Computed values

NiBa$_2$Si$_3$ [P-62m] (no spin) was studied in DFT (PBE), where its ρ$_{calc}$ equals 4.20 g/cm³, its cohesive energy E$_c$ equals 4.06 eV/atom and its density of states at the Fermi level equals 0.44 per eV per atom. Th2SiTe2 [R-3m] was studied in r2SCAN+rVV10, where its ρ$_{calc}$ equals 7.22 g/cm³, its energy above the convex hull of competing phases equals 185 meV per atom and its cohesive energy E$_c$ equals 5.55 eV/atom. Within r2SCAN+rVV10, RbSiI3 [R3m] is found to have a ρ$_{calc}$ of 4.14 g/cm³, an energy above the convex hull of competing phases of 155 meV per atom and a cohesive energy E$_c$ of 2.74 eV/atom. Co$_3$Cs$_5$O$_8$ [I-4] was studied in r2SCAN+U, where its ρ$_{calc}$ equals 4.75 g/cm³ and its energy above the convex hull of competing phases equals 86 meV per atom. Within r2SCAN+U, Fe$_2$LuO$_4$ [R-3m] is found to have a ρ$_{calc}$ of 6.76 g/cm³, an energy above the convex hull of competing phases of 52 meV per atom and a density of states at the Fermi level of 0.15 per eV per atom. Within r2SCAN meta-GGA, AlMn$_6$YSi$_5$ [P4mm] is found to have a ρ$_{calc}$ of 5.47 g/cm³, an energy above the convex hull of competing phases of 72 meV per atom, a cohesive energy E$_c$ of 4.26 eV/atom and a density of states at the Fermi level of 0.47 per eV per atom. OsFeBa$_2$O$_6$ [Fm-3m] was studied in r2SCAN+U, where its ρ$_{calc}$ equals 7.86 g/cm³. Within r2SCAN meta-GGA, Li2IrPb [F-43m] is found to have a ρ$_{calc}$ of 10.60 g/cm³, an energy above the convex hull of competing phases of 91 meV per atom, a cohesive energy E$_c$ of 3.49 eV/atom and a density of states at the Fermi level of 0.40 per eV per atom. zinc-blende lithium iodide was studied in DFT (PBE), where its ρ$_{calc}$ equals 3.33 g/cm³ and its cohesive energy E$_c$ equals 2.70 eV/atom. Experimentally, LiI (Fm-3m) has a cohesive energy of 130 kcal/mol (heat of vaporization). Experimentally, LiI (cubic, Fm-3m) has a density of 4.08 g/cm³. Within r2SCAN meta-GGA, RbPbO$_4$B [Pnma] is found to have a ρ$_{calc}$ of 5.86 g/cm³ and a cohesive energy E$_c$ of 4.82 eV/atom. Al4SiC4 [P63mc] was studied in r2SCAN meta-GGA, where its ρ$_{calc}$ equals 3.03 g/cm³, its energy above the convex hull of competing phases equals 149 meV per atom and its cohesive energy E$_c$ equals 5.59 eV/atom. As measured, it has a density of 3.03 g/cm³ (hexagonal). Be$_3$Ir$_2$Ni$_2$B [Cmmm] was studied in DFT (PBE), where its ρ$_{calc}$ equals 11.45 g/cm³, its energy above the convex hull of competing phases equals 45 meV per atom and its cohesive energy E$_c$ equals 5.66 eV/atom. Co$_4$Cu$_3$O$_{12}$ [Im-3] (no spin) was studied in DFT (PBE), where its ρ$_{calc}$ equals 5.81 g/cm³, its cohesive energy E$_c$ equals 4.26 eV/atom and its density of states at the Fermi level equals 1.16 per eV per atom. Within r2SCAN meta-GGA, Ga$_8$CoGd$_2$ [P4/mmm] is found to have a ρ$_{calc}$ of 7.83 g/cm³, an energy above the convex hull of competing phases of 20 meV per atom, a cohesive energy E$_c$ of 3.69 eV/atom and a density of states at the Fermi level of 0.32 per eV per atom. AuMgLu [P-62m] was studied in r2SCAN meta-GGA, where its ρ$_{calc}$ equals 10.19 g/cm³, its energy above the convex hull of competing phases equals -65 meV per atom, its cohesive energy E$_c$ equals 3.86 eV/atom and its density of states at the Fermi level equals 0.63 per eV per atom. Within rev-vdW-DF2, lithium metaperiodate [P2/c] is found to have a ρ$_{calc}$ of 4.83 g/cm³ and an energy above the convex hull of competing phases of 121 meV per atom. RuO$_2$F$_2$ [Fdd2] was studied in r2SCAN meta-GGA, where its ρ$_{calc}$ equals 4.95 g/cm³, its cohesive energy E$_c$ equals 4.04 eV/atom and its density of states at the Fermi level equals 0.268 per eV per atom. Sc$_2$CCl$_2$ [R-3m] was studied in r2SCAN meta-GGA, where its ρ$_{calc}$ equals 3.07 g/cm³, its energy above the convex hull of competing phases equals -61 meV per atom and its cohesive energy E$_c$ equals 5.48 eV/atom. Within r2SCAN+rVV10, PtCo$_2$S$_3$ [P-4m2] is found to have a ρ$_{calc}$ of 6.38 g/cm³, an energy above the convex hull of competing phases of 24 meV per atom and a cohesive energy E$_c$ of 4.71 eV/atom. Within r2SCAN+U, NiSr$_2$TlO$_5$ [Ima2] is found to have a ρ$_{calc}$ of 6.31 g/cm³. Within r2SCAN meta-GGA, Hg$_3$NiCa$_6$ [Immm] is found to have a ρ$_{calc}$ of 5.20 g/cm³, an energy above the convex hull of competing phases of 52 meV per atom, a cohesive energy E$_c$ of 2.22 eV/atom and a density of states at the Fermi level of 0.70 per eV per atom. CsYF3 [Pm-3m] was studied in r2SCAN meta-GGA, where its ρ$_{calc}$ equals 4.72 g/cm³, its energy above the convex hull of competing phases equals 349 meV per atom, its cohesive energy E$_c$ equals 4.74 eV/atom and its density of states at the Fermi level equals 0.55 per eV per atom. Within rev-vdW-DF2, AuTlO [Cmmm] is found to have a ρ$_{calc}$ of 8.08 g/cm³ and an energy above the convex hull of competing phases of 199 meV per atom. BePt$_2$PdCa$_2$ [C2/m] was studied in r2SCAN meta-GGA, where its ρ$_{calc}$ equals 9.38 g/cm³, its energy above the convex hull of competing phases equals 28 meV per atom, its cohesive energy E$_c$ equals 4.75 eV/atom and its density of states at the Fermi level equals 0.26 per eV per atom.